{"formula": "PdSe2", "case": "(11-20)-oriented film, ≈8 Å thick, Pd → Sn substitution at the outermost Pd sites", "xc": "HISS", "computed band gap [eV]": 0.00}
{"formula": "Cs2LiNaSeTe", "sg": "#24", "xc": "B3LYP", "computed band gap [eV]": 3.56}
{"formula": "CdO(110)", "sg": "#223", "case": "8.8 Å thin film", "xc": "N12", "surface energy [J/m2]": 0.48, "observed": "CdO (Fm-3m): mean surface energy 0.5 J/m² (rough surface enthalpy from heat of dissolution of powder, heat of solution calorimetry)"}
{"formula": "RbScTe2", "sg": "R3m", "case": "Se substituting for Te (site 2 of 2), 1 in 14", "xc": "vdW-DF-cx", "remark": "doubtful: it includes the strain energy of another functional's geometry", "substitution energy [eV]": -0.62}
{"formula": "AsB5P2Sb2(010)", "sg": "#44", "case": "3.4 Å thin film", "xc": "PBEsol", "surface energy [J/m2]": 0.92}
{"formula": "Bi2MnTe4", "sg": "#2", "case": "neutral vacant manganese site (site 2 of 2), 28-atom supercell, elemental reference states", "xc": "optPBE-vdW", "remark": "not the ground state; doubtful: it includes the strain energy of another functional's geometry", "formation energy [eV]": 0.66}
{"formula": "Al3InSb4(11-20)", "sg": "#160", "case": "4.4 Å thin film", "xc": "r2SCAN", "ionization energy [eV]": 5.30}
{"formula": "BaCuGa3", "sg": "#107", "xc": "r2SCAN+D3(BJ)-ATM", "volume [Å³/atom]": 21.0}
{"formula": "Bi2AsS2", "sg": "C2/m", "case": "(010) surface, 8.1 Å film", "xc": "HSE06", "mean distance to the nearest neighbour [Å]": 2.559, "distance between the film's outermost nuclei [Å]": 7.080, "shortest distance between two atoms [Å]": 2.413}
{"formula": "C4VWZr2(11-20)", "sg": "#160", "case": "7.9 Å thin film", "xc": "r2SCAN+SOC", "work function [eV]": 3.50}
{"formula": "Nb2WSi2", "sg": "P4/mbm", "case": "(100) surface, 13.1 Å film", "xc": "r2SCAN", "work function [eV]": 4.44}
{"formula": "GaHfTiZn(100)", "sg": "#119", "case": "6.2 Å thin film", "xc": "HSE06", "work function [eV]": 3.89}
{"formula": "CaAg2ZnF8", "sg": "C2/m", "case": "neutral Cu interstitial, 24-atom cell", "xc": "r2SCAN", "density of states within about 0.4 eV of the Fermi level [states/eV per atom]": 0.236, "spin polarisation near the Fermi level [%]": -70.37, "net spin moment of the cell [μB]": 3, "largest spin moment on one atom [μB]": 0.765}
{"formula": "Hf2Mo4CN5", "sg": "C2", "case": "neutral N vacancy (site 2 of 3), 36-atom cell, from the pure elements", "xc": "HSE06", "remark": "doubtful: it includes the strain energy of another functional's geometry", "formation energy [eV]": 2.60}
{"formula": "Ba2O8Sn3", "sg": "#12", "xc": "LDA (VWN)", "computed band gap [eV]": 2.13}
{"formula": "BRh2(010)", "sg": "#62", "case": "7.5 Å thin film", "xc": "HISS+SOC", "density of states within about 0.2 eV of the Fermi level [states/eV per atom]": 0.528}